{"compound": "gas-phase ligand exchange between VOCl3 and AlI3 to form VOCl2I and AlClI2", "method": "collision-limit rate theory on PBE0-D3(BJ)//ωB97X-D3(BJ)", "remark": "not checked against measurements; no saddle was found, and the real rate may be far lower", "upper bound on log10(k_∞/cm³ molecule⁻¹ s⁻¹) at 100 °C": -9.7, "upper bound on log10(k_∞/cm³ molecule⁻¹ s⁻¹) at 200 °C": -9.7, "upper bound on log10(k_∞/cm³ molecule⁻¹ s⁻¹) at 300 °C": -9.6, "upper bound on log10(k_∞/cm³ molecule⁻¹ s⁻¹) at 400 °C": -9.6}
{"compound": "gas-phase ligand exchange between TiH2Cl2 and BH3 to form TiH3Cl and BH2Cl", "method": "collision-limit rate theory on PW6B95-D3(BJ)//ωB97X-D3(BJ)", "remark": "not checked against measurements; no saddle was found, and the real rate may be far lower; the pair may be trapped as a complex", "upper bound on log10(k_∞/cm³ molecule⁻¹ s⁻¹) at 100 °C": -24.0, "upper bound on log10(k_∞/cm³ molecule⁻¹ s⁻¹) at 200 °C": -20.8, "upper bound on log10(k_∞/cm³ molecule⁻¹ s⁻¹) at 300 °C": -18.6, "upper bound on log10(k_∞/cm³ molecule⁻¹ s⁻¹) at 400 °C": -17.1}
{"compound": "gas-phase conversion of WH3(O)F to WH4(O) via protonolysis by H2 with release of HF", "method": "collision-limit rate theory on r2SCAN-D4//ωB97X-D3(BJ)", "remark": "the same calculation in ωB97M-V missed its lab check on rates; no saddle was found, and the real rate may be far lower", "upper bound on log10(k_∞/cm³ molecule⁻¹ s⁻¹) at 100 °C": -35.9, "upper bound on log10(k_∞/cm³ molecule⁻¹ s⁻¹) at 200 °C": -30.0, "upper bound on log10(k_∞/cm³ molecule⁻¹ s⁻¹) at 300 °C": -26.1, "upper bound on log10(k_∞/cm³ molecule⁻¹ s⁻¹) at 400 °C": -23.4}
{"compound": "the gas-phase protolysis RhClF2 + HF → RhF3 + HCl", "method": "collision-limit rate theory on r2SCAN-D4//ωB97X-D3(BJ)", "remark": "the same calculation in ωB97M-V missed its lab check on rates; no saddle was found, and the real rate may be far lower", "upper bound on log10(k_∞/cm³ molecule⁻¹ s⁻¹) at 100 °C": -20.3, "upper bound on log10(k_∞/cm³ molecule⁻¹ s⁻¹) at 200 °C": -17.9, "upper bound on log10(k_∞/cm³ molecule⁻¹ s⁻¹) at 300 °C": -16.3, "upper bound on log10(k_∞/cm³ molecule⁻¹ s⁻¹) at 400 °C": -15.2}
{"compound": "gas-phase ligand exchange between NbH3Cl2 and BH3 to form NbH4Cl and BH2Cl", "method": "collision-limit rate theory on PBE0-D3(BJ)//ωB97X-D3(BJ)", "remark": "not checked against measurements; no saddle was found, and the real rate may be far lower; the pair may be trapped as a complex", "upper bound on log10(k_∞/cm³ molecule⁻¹ s⁻¹) at 100 °C": -23.6, "upper bound on log10(k_∞/cm³ molecule⁻¹ s⁻¹) at 200 °C": -20.2, "upper bound on log10(k_∞/cm³ molecule⁻¹ s⁻¹) at 300 °C": -18.1, "upper bound on log10(k_∞/cm³ molecule⁻¹ s⁻¹) at 400 °C": -16.6}
{"compound": "the gas-phase ligand exchange HfF4 + GeH4 → HfHF3 + GeH3F", "method": "collision-limit rate theory on ωB97M-V//ωB97X-D3(BJ)", "remark": "not checked against measurements; no saddle was found, and the real rate may be far lower", "upper bound on log10(k_∞/cm³ molecule⁻¹ s⁻¹) at 100 °C": -30.4, "upper bound on log10(k_∞/cm³ molecule⁻¹ s⁻¹) at 200 °C": -25.6, "upper bound on log10(k_∞/cm³ molecule⁻¹ s⁻¹) at 300 °C": -22.5, "upper bound on log10(k_∞/cm³ molecule⁻¹ s⁻¹) at 400 °C": -20.4}
{"compound": "the gas-phase protolysis Rh(acac)(cod) + CH3CH(CH3)OH → Rh(CH3CH(CH3)O)(cod) + Hacac", "system": "Hacac: acetylacetone (enol), acac: acetylacetonate, cod: 1,5-cyclooctadiene", "method": "collision-limit rate theory on ωB97M-V//ωB97X-D3(BJ)", "remark": "this method missed its lab check on rates; no saddle was found, and the real rate may be far lower", "upper bound on log10(k_∞/cm³ molecule⁻¹ s⁻¹) at 100 °C": -27.0, "upper bound on log10(k_∞/cm³ molecule⁻¹ s⁻¹) at 200 °C": -23.2, "upper bound on log10(k_∞/cm³ molecule⁻¹ s⁻¹) at 300 °C": -20.7, "upper bound on log10(k_∞/cm³ molecule⁻¹ s⁻¹) at 400 °C": -18.9}
{"compound": "gas-phase reaction WCl5 + Si(OSiH3)3 → WCl4 + SiCl(OSiH3)3", "system": "second reactant: a molecular model of an E′ centre, which is a threefold Si with an unpaired electron; surface modeled: silica", "method": "collision theory for hard spheres 5 Å across", "remark": "not checked against measurements; no saddle was found, and the real rate may be far lower; one step's saddle wasn't found in DFT", "upper bound on log10(k_∞/cm³ molecule⁻¹ s⁻¹) at 100 °C": -9.7, "upper bound on log10(k_∞/cm³ molecule⁻¹ s⁻¹) at 200 °C": -9.6, "upper bound on log10(k_∞/cm³ molecule⁻¹ s⁻¹) at 300 °C": -9.6, "upper bound on log10(k_∞/cm³ molecule⁻¹ s⁻¹) at 400 °C": -9.6}
{"compound": "the gas-phase protolysis RhCl2F + HF → RhClF2 + HCl", "method": "collision-limit rate theory on ωB97M-V//ωB97X-D3(BJ)", "remark": "this method missed its lab check on rates; no saddle was found, and the real rate may be far lower", "upper bound on log10(k_∞/cm³ molecule⁻¹ s⁻¹) at 100 °C": -16.5, "upper bound on log10(k_∞/cm³ molecule⁻¹ s⁻¹) at 200 °C": -15.0, "upper bound on log10(k_∞/cm³ molecule⁻¹ s⁻¹) at 300 °C": -14.0, "upper bound on log10(k_∞/cm³ molecule⁻¹ s⁻¹) at 400 °C": -13.3}
{"compound": "gas-phase ligand exchange NiH(tmeda)Cl + SiH4 → NiH2(tmeda) + SiH3Cl", "system": "tmeda: tetramethylethylenediamine", "method": "collision-limit rate theory on ωB97M-V//ωB97X-D3(BJ)", "remark": "not checked against measurements; no saddle was found, and the real rate may be far lower; a ground state's spin is unsure; needs a change of spin, so may be far slower; a second search found a slower path, over a saddle", "upper limit on log10 of the high-pressure limiting rate coefficient in cm³ molecule⁻¹ s⁻¹ for the triplet channel at 100 °C": -18.3, "upper limit on log10 of the high-pressure limiting rate coefficient in cm³ molecule⁻¹ s⁻¹ for the triplet channel at 200 °C": -16.4, "upper limit on log10 of the high-pressure limiting rate coefficient in cm³ molecule⁻¹ s⁻¹ for the triplet channel at 300 °C": -15.2, "upper limit on log10 of the high-pressure limiting rate coefficient in cm³ molecule⁻¹ s⁻¹ for the triplet channel at 400 °C": -14.3}
{"compound": "gas-phase conversion of InF3 to In(CH3CH2O)F2 via protonolysis by CH3CH2OH with release of HF", "method": "collision-limit rate theory on CCSD(T)//ωB97X-D3(BJ)", "remark": "the same calculation in ωB97M-V missed its lab check on rates; no saddle was found, and the real rate may be far lower; the pair may be trapped as a complex", "upper bound on log10(k_∞/cm³ molecule⁻¹ s⁻¹) at 100 °C": -11.1, "upper bound on log10(k_∞/cm³ molecule⁻¹ s⁻¹) at 200 °C": -10.9, "upper bound on log10(k_∞/cm³ molecule⁻¹ s⁻¹) at 300 °C": -10.8, "upper bound on log10(k_∞/cm³ molecule⁻¹ s⁻¹) at 400 °C": -10.6}
{"compound": "insertion channel of the gas-phase SiHCl + WBr5 reaction leading to W(SiHBrCl)Br4", "method": "collision theory for hard spheres 5 Å across", "remark": "not checked against measurements; no saddle was found, and the real rate may be far lower; may be far slower at low pressure; a second search found a slower path, over a saddle", "upper bound on log10(k_∞/cm³ molecule⁻¹ s⁻¹) at 100 °C": -9.5, "upper bound on log10(k_∞/cm³ molecule⁻¹ s⁻¹) at 200 °C": -9.5, "upper bound on log10(k_∞/cm³ molecule⁻¹ s⁻¹) at 300 °C": -9.4, "upper bound on log10(k_∞/cm³ molecule⁻¹ s⁻¹) at 400 °C": -9.4}
{"compound": "gas-phase ligand exchange Sb(N(CH3)2)3 + AlCl3 → Sb(N(CH3)2)2Cl + Al(N(CH3)2)Cl2", "method": "collision theory for hard spheres 5 Å across", "remark": "not checked against measurements; no saddle was found, and the real rate may be far lower; the pair may be trapped as a complex", "upper bound on log10(k_∞/cm³ molecule⁻¹ s⁻¹) at 100 °C": -9.6, "upper bound on log10(k_∞/cm³ molecule⁻¹ s⁻¹) at 200 °C": -9.6, "upper bound on log10(k_∞/cm³ molecule⁻¹ s⁻¹) at 300 °C": -9.5, "upper bound on log10(k_∞/cm³ molecule⁻¹ s⁻¹) at 400 °C": -9.5}
{"compound": "gas-phase ligand exchange between TiHI3 and AlH3 to form TiH2I2 and AlH2I", "method": "collision-limit rate theory on r2SCAN-D4//ωB97X-D3(BJ)", "remark": "not checked against measurements; no saddle was found, and the real rate may be far lower; the pair may be trapped as a complex", "upper bound on log10(k_∞/cm³ molecule⁻¹ s⁻¹) at 100 °C": -14.8, "upper bound on log10(k_∞/cm³ molecule⁻¹ s⁻¹) at 200 °C": -13.2, "upper bound on log10(k_∞/cm³ molecule⁻¹ s⁻¹) at 300 °C": -12.2, "upper bound on log10(k_∞/cm³ molecule⁻¹ s⁻¹) at 400 °C": -11.5}
{"compound": "abstraction reaction Nb(CH3)3Cl2 + SiCl3 → Nb(CH3)3Cl + SiCl4 in the gas phase", "method": "collision theory for hard spheres 5 Å across", "remark": "not checked against measurements; no saddle was found, and the real rate may be far lower", "upper bound on log10(k_∞/cm³ molecule⁻¹ s⁻¹) at 100 °C": -9.6, "upper bound on log10(k_∞/cm³ molecule⁻¹ s⁻¹) at 200 °C": -9.6, "upper bound on log10(k_∞/cm³ molecule⁻¹ s⁻¹) at 300 °C": -9.5, "upper bound on log10(k_∞/cm³ molecule⁻¹ s⁻¹) at 400 °C": -9.5}
{"compound": "the gas-phase ligand exchange MoH(O)2Br + BH3 → MoH2(O)2 + BH2Br", "method": "collision-limit rate theory on CCSD(T)//ωB97X-D3(BJ)", "remark": "not checked against measurements; no saddle was found, and the real rate may be far lower; the pair may be trapped as a complex", "upper bound on log10(k_∞/cm³ molecule⁻¹ s⁻¹) at 100 °C": -19.1, "upper bound on log10(k_∞/cm³ molecule⁻¹ s⁻¹) at 200 °C": -17.0, "upper bound on log10(k_∞/cm³ molecule⁻¹ s⁻¹) at 300 °C": -15.6, "upper bound on log10(k_∞/cm³ molecule⁻¹ s⁻¹) at 400 °C": -14.6}